Computed values

InGaAl₂N₄ (space group P3m1), -1% biaxial strain in the (0001) plane by DFT-PBE -> unit cell dimension a 3.218 Å, unit cell dimension c 10.72 Å, density 5.087 g/cm3, nearest-neighbor distance averaged over all atoms 1.937 Å, shortest center-to-vertex distance in the Al coordination polyhedron 1.877 Å, distance from Al to its farthest first-shell neighbor 1.945 Å
LiAg₃O₂ (space group R3̄m) by MACE-MPA-0 (machine-learned potential) -> lowest zone-centre optic mode frequency (negative when imaginary) 58.40 1/cm
33R-silicon carbide, +1% uniaxial strain along [1-100] by Tersoff (force field) -> energy relative to the unstrained structure 1.445 meV atom⁻¹, uniaxial stress σ (positive in tension) 4.465 GPa
Ba₄Hf₃ZrO₁₀S₂ (space group P4mm), +2% biaxial strain in the (001) plane by DFT-PBE -> cell volume per atom 17.1 Å³/atom